{"formula": "hcp copper", "case": "neutral Cu vacancy, +2% biaxial strain in the (0001) plane, 36-atom supercell", "xc": "PBEsol", "density of states within about 0.4 eV of the Fermi level [states/eV per atom]": 0.312}